{"compound": "theta-Al2O3", "system": "complex formed by Si replacing Al and N replacing O (Si_Al–N_O), charge +1, spin 1/2, on the Al site with 4 O at a mean 1.77 Å and the O site with 3 Al at a mean 1.79 Å, about C1 symmetry, nucleus: Al with 5 O at 1.87 to 2.00 Å and 1 N at 1.97 Å, 1.97 Å from the atom with the most spin", "method": "DFT-HSE06", "remark": "the isotropic part lacks core polarization", "principal ²⁷Al hyperfine coupling of smallest magnitude [MHz]": -21.3, "aluminum-27 A-tensor principal value ranked second by magnitude [MHz]": -23.2, "largest-magnitude principal value of the ²⁷Al hyperfine tensor [MHz]": -23.4}
{"compound": "a-Y2O3", "system": "one H2 molecule, most stable site in a single supercell, center 1.78 Å from the nearest unperturbed host atom, shortest guest–host distance d(H–O) = 1.99 Å", "method": "rev-vdW-DF2 on r²SCAN+rVV10 geometries", "remark": "not checked against measurements; a learned potential made the glass; bonds of the glass change; for the intact gas, which may also react with the glass; counted from a lower form of the glass", "insertion energy (from the gas phase, negative when bound) [eV]": 0.07}
{"compound": "the reaction Al(C2H5)I2* → AlI2* + C2H5* on Al/Cu-terminated θ-CuAl2(101)", "method": "optB88-vdW//rev-vdW-DF2", "remark": "this method puts whole depositions too far uphill", "reaction energy relative to isolated adsorbed species, without coadsorbate interactions [eV]": 0.31}
{"compound": "Ru", "space_group": "#194", "system": "complex of an interstitial H atom and a substitutional S_Ru defect, 96-atom host supercell", "method": "PBEsol on rescaled r²SCAN geometries", "remark": "not checked against measurements; only an order of magnitude, with no vibrational entropy", "log₁₀ K_pair at 100 °C (dilute-limit equilibrium ratio of pair concentration to the product of isolated-solute concentrations, all per host atom)": 3.5, "log₁₀ K_pair at 400 °C (dilute-limit equilibrium ratio of pair concentration to the product of isolated-solute concentrations, all per host atom)": 2.2}
{"compound": "freestanding ZrO2 membrane with (100) faces and 6 cation layers, derived from the polar oIII polymorph (Pca2_1)", "system": "c is the polar axis, 1×2 cell, bare, 2 Dy substituting Zr plus 1 missing O per 51 Å² cell, in the film's middle layers", "method": "r²SCAN on r²SCAN+rVV10 geometries", "remark": "not checked against measurements; the doped film is only metastable; includes a rearrangement of a face", "Dy incorporation energy per Dy (bixbyite Dy2O3 in, monoclinic ZrO2 out) [eV per Dy]": 0.635, "size of the change in the vacuum-level discontinuity caused by doping [eV]": 0.32}
{"compound": "the reaction Zn(C2H5)2* → Zn(C2H5)* + C2H5* on Ir(111) precovered with 6.8 Cl per nm²", "system": "1.03 nm² cell", "method": "harmonic transition-state theory on r²SCAN+rVV10//rev-vdW-DF2", "remark": "the same calculation in rev-vdW-DF2 missed its lab check on clean surfaces' barriers; an adsorbed state may be short-lived; it may split as it lands; the saddle is mainly another motion than the bond's breaking; may be too fast, as any rise to the separated fragments isn't counted", "log10 of the forward rate constant in s⁻¹ at 200 °C": 12.5, "log10 of the forward rate constant in s⁻¹ at 300 °C": 12.4, "log10 of the forward rate constant in s⁻¹ at 400 °C": 12.4}
{"compound": "added boron atom in amorphous Ti37Al27C36", "system": "in one cell, at the highest saddle of the easiest endless path, with nearby atoms Al 2.06, Al 2.10, Ti 2.20, Al 2.31 Å away, without zero-point energy", "method": "PBEsol on rescaled r²SCAN geometries", "remark": "not checked against measurements; a most stable site has a host atom moved to another place, and a lower one may have been missed; for H in metallic glasses such barriers are mostly above the measured ones; a learned potential made the glass", "diffusivity activation energy (E_a) [eV]": 2.53}
{"compound": "α-quartz SiO2(0001) surface with 9.7 F atoms/nm²", "system": "etch step (*O)2SiF2 + HF(g) + NH3(g) → (*O)SiF3 + *OH + NH3(g) (HF breaking the Si-O back bond, with NH3 as the proton's relay), periodic slab with a lateral area of 1.44 nm²", "method": "r²SCAN+rVV10", "remark": "the saddle covers only a later part of the step", "zero-point correction to the activation barrier (from the start of the path) [eV]": -0.13, "ZPE correction to E_TS (referenced to the separated reactants) [eV]": 0.14}